At the PET-OMat-S (machine-learned potential) level, V5IrSi2 (P-4m2) shows an elastic stiffness c44 of 102.5 GPa, a νH of 0.267, a polycrystalline longitudinal elastic wave velocity vl of 6.722 km s⁻¹, an aggregate shear-wave velocity VS of 3.789 km s⁻¹ and a θD^el of 533.1 K.
According to SevenNet-0 (machine-learned potential), NbIr2Cu3Al2 (P3m1) has an elastic stiffness c44 of 22.04 GPa, a νH of 0.431, a polycrystalline longitudinal elastic wave velocity vl of 4.408 km s⁻¹, an aggregate shear-wave velocity VS of 1.532 km s⁻¹ and a θD^el of 210.6 K.
At the SevenNet-0 (machine-learned potential) level, ZnHfO3 (R3c) shows an elastic stiffness c44 of 70.19 GPa, a νH of 0.326, a polycrystalline longitudinal elastic wave velocity vl of 5.821 km s⁻¹, an aggregate shear-wave velocity VS of 2.959 km s⁻¹ and a θD^el of 433.3 K.
At the PET-OMat-S (machine-learned potential) level, ZnGeAs2 (P-4m2) shows an elastic stiffness c44 of 46.44 GPa, a νH of 0.260, a polycrystalline longitudinal elastic wave velocity vl of 4.510 km s⁻¹, an aggregate shear-wave velocity VS of 2.570 km s⁻¹ and a θD^el of 296.7 K. Measurements on ZnGeAs2 (I-42d) find a transverse speed of sound of 2.73 km/s and a Debye temperature of 263 K (from elastic constants).
At the PET-OMat-S (machine-learned potential) level, RuCo3Ni (R3m) shows an elastic stiffness c44 of 92.09 GPa, a νH of 0.276, a polycrystalline longitudinal elastic wave velocity vl of 5.920 km s⁻¹, an aggregate shear-wave velocity VS of 3.291 km s⁻¹ and a θD^el of 481.7 K.
According to PET-OMat-S (machine-learned potential), Sc2MoO6 (I-42m) has an elastic stiffness c44 of 47.66 GPa, a νH of 0.332, a polycrystalline longitudinal elastic wave velocity vl of 7.144 km s⁻¹, an aggregate shear-wave velocity VS of 3.580 km s⁻¹ and a θD^el of 516.4 K.
At the LDA level, HgZnSe2 (P6_3mc) shows an elastic stiffness c44 of 18.70 GPa, a νH of 0.352, a polycrystalline longitudinal elastic wave velocity vl of 3.546 km s⁻¹, an aggregate shear-wave velocity VS of 1.696 km s⁻¹ and a θD^el of 194.6 K.
According to PET-OMAD-S (machine-learned potential), Zr4GaSi (I422) has an elastic stiffness c44 of 81.53 GPa, a νH of 0.255, a polycrystalline longitudinal elastic wave velocity vl of 5.364 km s⁻¹, an aggregate shear-wave velocity VS of 3.078 km s⁻¹ and a θD^el of 379.7 K.
At the PBEsol level, Ca2MgAsN (P4/mmm) shows an elastic stiffness c44 of 64.07 GPa, a νH of 0.175, a polycrystalline longitudinal elastic wave velocity vl of 6.675 km s⁻¹, an aggregate shear-wave velocity VS of 4.190 km s⁻¹ and a θD^el of 516.5 K.
According to PBEsol, Hg3ZnSTe3 (R3m) has an elastic stiffness c44 of 13.33 GPa, a νH of 0.353, a polycrystalline longitudinal elastic wave velocity vl of 3.009 km s⁻¹, an aggregate shear-wave velocity VS of 1.434 km s⁻¹ and a θD^el of 153.6 K.
At the HSE06 level, La2PtAuGa4Al8 (I4/mmm) shows an elastic stiffness c44 of 71.69 GPa, a νH of 0.239, a polycrystalline longitudinal elastic wave velocity vl of 5.268 km s⁻¹, an aggregate shear-wave velocity VS of 3.085 km s⁻¹ and a θD^el of 380.4 K.
According to HSE06, GdPdAl (P-62m) has an elastic stiffness c44 of 47.36 GPa and a largest local magnetic moment (spin contribution) of 7.161 Bohr magnetons.
According to MACE-MPA-0 (machine-learned potential), LuAgO2 (P6_3/mmc) has an elastic stiffness c44 of 14.22 GPa and a νH of 0.347.
According to Stillinger-Weber (force field), CdZn5S4Te2 (R3) has an elastic stiffness c44 of 31.07 GPa, a νH of 0.313, a polycrystalline longitudinal elastic wave velocity vl of 5.237 km s⁻¹, an aggregate shear-wave velocity VS of 2.730 km s⁻¹ and a θD^el of 316.7 K.
At the MACE-MPA-0 (machine-learned potential) level, Zr2FeIn3 (P6_3/mmc) (on the lattice of Zr2FeAl3) shows an elastic stiffness c44 of 112.2 GPa, a νH of 0.325, a polycrystalline longitudinal elastic wave velocity vl of 6.270 km s⁻¹, an aggregate shear-wave velocity VS of 3.193 km s⁻¹ and a θD^el of 418.1 K.
According to PET-OMat-S (machine-learned potential), W7Ge (I4/mmm) has an elastic stiffness c44 of 112.5 GPa, a νH of 0.342, a polycrystalline longitudinal elastic wave velocity vl of 4.739 km s⁻¹, an aggregate shear-wave velocity VS of 2.324 km s⁻¹ and a θD^el of 308.5 K.
According to r2SCAN, Rh2AgGe (Fm-3m) has an elastic stiffness c44 of 17.41 GPa, a νH of 0.439, a polycrystalline longitudinal elastic wave velocity vl of 4.583 km s⁻¹, an aggregate shear-wave velocity VS of 1.506 km s⁻¹ and a θD^el of 209.3 K.
At the SevenNet-0 (machine-learned potential) level, Ba2ScTaO6 (P4/mmm) shows an elastic stiffness c44 of 83.47 GPa, a νH of 0.242, a polycrystalline longitudinal elastic wave velocity vl of 6.104 km s⁻¹, an aggregate shear-wave velocity VS of 3.561 km s⁻¹ and a θD^el of 483.0 K.
At the PET-MAD-S 1.6 (machine-learned potential) level, Mg2Hg2SSe3 (R3m) shows an elastic stiffness c44 of 14.77 GPa, a νH of 0.355, a polycrystalline longitudinal elastic wave velocity vl of 3.575 km s⁻¹, an aggregate shear-wave velocity VS of 1.695 km s⁻¹ and a θD^el of 189.1 K.
At the MACE-MPA-0 (machine-learned potential) level, InGaBi2 (P3m1) shows an elastic stiffness c44 of 10.40 GPa, a νH of 0.347, a polycrystalline longitudinal elastic wave velocity vl of 2.665 km s⁻¹, an aggregate shear-wave velocity VS of 1.289 km s⁻¹ and a θD^el of 130.7 K.
According to MACE-MPA-0 (machine-learned potential), Mn2Ir3Ge (P-3m1) (at 6 GPa) has an elastic stiffness c44 of 55.70 GPa, a νH of 0.404, a polycrystalline longitudinal elastic wave velocity vl of 4.807 km s⁻¹, an aggregate shear-wave velocity VS of 1.929 km s⁻¹ and a θD^el of 271.3 K.
According to MACE-MPA-0 (machine-learned potential), InN (P4_2/mnm) has an elastic stiffness c44 of 43.11 GPa, a νH of 0.319, an empirical-model Hv of 6.833 GPa, a polycrystalline longitudinal elastic wave velocity vl of 5.198 km s⁻¹, an aggregate shear-wave velocity VS of 2.678 km s⁻¹ and a θD^el of 347.5 K. Experiment gives InN (P63mc) a Vickers hardness of 11.2 GPa and a Debye temperature of 660 K (calorimetric, fit over narrow temperature range, heat capacity Debye fit).
At the PET-OMat-S (machine-learned potential) level, Fe2Ru9Pd (P4/mmm) shows an elastic stiffness c44 of 199.4 GPa, a νH of 0.226, a polycrystalline longitudinal elastic wave velocity vl of 6.173 km s⁻¹, an aggregate shear-wave velocity VS of 3.674 km s⁻¹ and a θD^el of 509.6 K.
At the GFN1-xTB (tight binding) level, In8P7Sb (P-4m2) shows an elastic stiffness c44 of 27.86 GPa, a νH of 0.352, an empirical-model Hv of 3.217 GPa, a polycrystalline longitudinal elastic wave velocity vl of 4.426 km s⁻¹, an aggregate shear-wave velocity VS of 2.114 km s⁻¹ and a θD^el of 234.9 K.